Simulation summary

Sr2SnO4 in P42/ncm, Cd substituting for Sr, 1 in 8 / MACE-MPA-0 (machine-learned potential) / substitution energy 4.01 eV